Computed values

We ran r2SCAN-D4//ωB97X-D3(BJ) on the dissociative (e,2e) ionization of gas-phase Sb(NH2)2 to NH2⁺ and neutral Sb(NH2) (remark: not checked against measurements; a ground state's spin is unsure) and found that its thermochemical reaction threshold ΔE(0 K) is 13.57 eV. We ran ωB97M-V//ωB97X-D3(BJ) on the gas-phase DEA reaction NbO(NH2) + e⁻ → Nb(NH2)⁻ + O (remark: not checked against measurements) and found that its thermochemical reaction threshold ΔE(0 K) is 6.63 eV. We ran B2GP-PLYP-D3(BJ)//ωB97X-D3(BJ) on the gas-phase dissociative ionization e⁻ + POF → PF + O⁺ + 2 e⁻ (remark: not checked against measurements) and found that its thermochemical reaction threshold ΔE(0 K) is 20.57 eV. We ran CCSD(T)//ωB97X-D3(BJ) on the gas-phase dissociative ionization e⁻ + Hacnac → CH3NHC(CH3)CHCO + CH3⁺ + 2 e⁻ (parent molecule: 4-methylamino-3-penten-2-one) and found that its thermochemical reaction threshold ΔE(0 K) is 13.46 eV. We ran CCSD(T)//ωB97X-D3(BJ) on the gas-phase DI channel e⁻ + MoSCl2 → 2e⁻ + MoSCl⁺ + Cl (remark: not checked against measurements; some of this molecule's thresholds have a large triples correction; spin-contaminated) and found that its thermochemical reaction threshold ΔE(0 K) is 12.36 eV. When the dissociative (e,2e) ionization of gas-phase Mo(CO)5 to CO⁺ and neutral Mo(CO)4 is calculated with PBE0-D3(BJ)//ωB97X-D3(BJ) (remark: not checked against measurements), the thermochemical reaction threshold ΔE(0 K) is 15.67 eV. We ran PBE0-D3(BJ)//ωB97X-D3(BJ) on the process GaH2(NH2)(g) + e⁻ → GaH(NH2)(g) + H⁺(g) + 2e⁻ (remark: not checked against measurements) and found that its thermochemical reaction threshold ΔE(0 K) is 16.98 eV. When the gas-phase dissociative ionization e⁻ + SiHMeCl2 → SiHMeCl⁺ + Cl + 2 e⁻ is calculated with CCSD(T)//ωB97X-D3(BJ) (remark: not checked against measurements), the thermochemical reaction threshold ΔE(0 K) is 12.07 eV.